Compound; Symmetry; Case; Functional; Result; experimental value
orthorhombic Li2Zn2InGa5As8; Pmm2; -; DFT-PBEsol; "mass density 5.22 g/cm³; E_compound − E_competing phases 21 meV per atom"; -
LiScS2; R-3m; -; DFT (r2SCAN); "mass density 2.69 g/cm³; E_compound − E_competing phases -83 meV per atom; E_coh 4.90 eV/atom"; -
orthorhombic ScSbS3; Pnma; -; r²SCAN+rVV10; "mass density 3.21 g/cm³; E_compound − E_competing phases 81 meV per atom; E_coh 4.43 eV/atom"; -
rhombohedral LiIn4AlSe3S5; R3m; -; r²SCAN+rVV10; "mass density 4.73 g/cm³; E_compound − E_competing phases 67 meV per atom; E_coh 3.69 eV/atom"; -
monoclinic Li6C3Cl2; C2/m; -; DFT-PBEsol; "mass density 1.52 g/cm³; E_compound − E_competing phases 70 meV per atom"; -
hexagonal W2ReC3; P-6m2; -; DFT (r2SCAN); "mass density 15.92 g/cm³; E_compound − E_competing phases 66 meV per atom; E_coh 7.79 eV/atom; density of states at the Fermi level 0.21 per eV per atom"; -
Lu4HfO8; Cmcm; -; DFT (r2SCAN); "mass density 8.38 g/cm³; E_compound − E_competing phases 81 meV per atom; E_coh 7.35 eV/atom"; -
monoclinic Li2GeSe2; P2_1/m; -; r²SCAN+rVV10; "mass density 3.49 g/cm³; E_compound − E_competing phases 69 meV per atom; E_coh 3.45 eV/atom"; -
trigonal Cs2BiTe2I; P-3m1; -; r²SCAN+rVV10; "mass density 5.36 g/cm³; E_compound − E_competing phases 43 meV per atom; E_coh 2.80 eV/atom"; -
orthorhombic MgBeSi2N4; Pmn2_1; -; DFT (r2SCAN); "mass density 3.22 g/cm³; E_compound − E_competing phases 64 meV per atom; E_coh 5.57 eV/atom"; -
tetragonal strontium metatantalate (SrTa2O6); P4/mmm; -; DFT (r2SCAN); "mass density 7.35 g/cm³; E_compound − E_competing phases 27 meV per atom; E_coh 7.13 eV/atom"; -
tetragonal ordered Mg0.2Cd0.8Cu; P4/mmm; -; DFT (r2SCAN); "mass density 8.45 g/cm³; E_compound − E_competing phases 78 meV per atom; E_coh 2.52 eV/atom; density of states at the Fermi level 0.25 per eV per atom"; -
hexagonal Ta2S; P6_3/mmc; -; optB86b-vdW; "mass density 13.30 g/cm³; E_compound − E_competing phases 66 meV per atom; density of states at the Fermi level 0.64 per eV per atom"; -
monoclinic Na2Sr5LaPt2; C2; spin-paired calculation; DFT (r2SCAN); "mass density 3.93 g/cm³; E_coh 3.02 eV/atom; density of states at the Fermi level 0.528 per eV per atom"; -
scheelite-type zirconium orthosilicate; -; -; DFT (r2SCAN); "mass density 5.15 g/cm³; E_compound − E_competing phases 69 meV per atom; E_coh 6.97 eV/atom"; density = 5.19 g/cm³ (scheelite type)
rhombohedral Hf3Nb3Sb2; R32; -; r²SCAN+rVV10; "mass density 11.19 g/cm³; E_compound − E_competing phases 97 meV per atom; E_coh 6.07 eV/atom; density of states at the Fermi level 1.03 per eV per atom"; -
orthorhombic ErSCl; Pmmn; -; r²SCAN+rVV10; "mass density 5.05 g/cm³; E_compound − E_competing phases -3 meV per atom"; -
cubic Heusler Mn3Ga; -; -; OFR2; "mass density 8.10 g/cm³; density of states at the Fermi level 0.63 per eV per atom"; Mn3Ga (tetragonal, I4/mmm): density = 7184 kg/m³ (300 K, from X-ray cell)
monoclinic Li2HfWN4; Pc; -; DFT (r2SCAN); "mass density 7.42 g/cm³; E_compound − E_competing phases 9 meV per atom; E_coh 5.72 eV/atom"; -
monoclinic InSb3S6; P2_1/m; -; r²SCAN+rVV10; "mass density 4.48 g/cm³; E_compound − E_competing phases 38 meV per atom; E_coh 3.35 eV/atom"; -
monoclinic Mg2HgTe3; Cc; -; r²SCAN+rVV10; "mass density 5.17 g/cm³; E_compound − E_competing phases 12 meV per atom; E_coh 2.69 eV/atom"; -
monoclinic BaZn3GeN4; Cm; -; DFT (r2SCAN); "mass density 6.48 g/cm³; E_compound − E_competing phases 60 meV per atom; E_coh 3.61 eV/atom"; -
rhombohedral HfVO3; R3c; -; r²SCAN+U; "mass density 7.87 g/cm³; E_compound − E_competing phases 34 meV per atom"; -
Cu2HgGeSeS3; Cm; -; DFT (r2SCAN); "mass density 5.78 g/cm³; E_compound − E_competing phases 25 meV per atom; E_coh 3.29 eV/atom"; -